Calculated properties

According to r2SCAN meta-GGA, Sn4Zn3PbSe2Te6 (space group Pm, monoclinic) has a theoretical minimum direct band gap of 0.634 eV.
At the HSE06 hybrid DFT level, AgAlSe2 (space group P-4m2, tetragonal) (-3% isotropic strain within the (001) plane) shows a theoretical minimum direct band gap of 1.933 eV, an optical transition energy (median) of 6.728 eV, a strain energy per atom of 9.895 meV per atom and an average in-plane normal stress (+ tensile, − compressive) of -2.222 GPa. Measurements on unstrained AgAlSe2 (chalcopyrite, I-42d) find a band gap of 2.55 eV.